Al on La's site next to a vacancy of O in hexagonal La2O3 [P-3m1] (charge +1, spin 1/2, on the O site with 6 La at a mean 2.73 Å, about Cs symmetry, nucleus: La with 6 O at 2.34 to 2.70 Å, with the most spin) was studied in r²SCAN on HSE06 geometries (remark: the isotropic part lacks core polarization), where its isotropic HFCC for lanthanum-139 equals 255 MHz and its b(¹³⁹La) (A∥ = a_iso + 2b) equals 29.9 MHz. A La-on-Zr substitution next to a La-on-Zr substitution in ordered Hf0.5Zr0.5O2 [Pc, No. 7] (polar orthorhombic phase, Hf and Zr in alternate (001) planes, charge -1, spin 1/2, about C1 symmetry, nucleus: La with 8 O at 2.23 to 2.97 Å, part of the defect, 5.79 Å from the atom with the most spin) was studied in r²SCAN on HSE06 geometries (remark: this charge is never the stable one; the isotropic part lacks core polarization), where its isotropic HFCC for lanthanum-139 equals -0.65 MHz and its b(¹³⁹La) (A∥ = a_iso + 2b) equals 0.25 MHz. A C-on-O substitution next to a La-on-Zr substitution in baddeleyite (ZrO2) (charge 0, spin 1/2, on the O site with 4 Zr at a mean 2.21 Å, about C1 symmetry, nucleus: La with 6 O at 2.25 to 2.46 Å and 1 C at 2.57 Å, part of the defect, 2.57 Å from the atom with the most spin) was studied in HSE06 (remark: the isotropic part lacks core polarization), where its isotropic HFCC for lanthanum-139 equals 5.49 MHz and its b(¹³⁹La) (A∥ = a_iso + 2b) equals 16.8 MHz. Within PBEsol on HSE06 geometries, a La-on-Zr substitution in ZrSiO4 [I41/amd, No. 141] (charge 0, spin 1/2, about C1 symmetry, nucleus: La with 8 O at 2.32 to 2.48 Å, part of the defect, 4.87 Å from the atom with the most spin) (remark: the defect's images may have set the spin's place; the isotropic part lacks core polarization) is found to have an isotropic HFCC for lanthanum-139 of 5.14 MHz and a b(¹³⁹La) (A∥ = a_iso + 2b) of 14.6 MHz.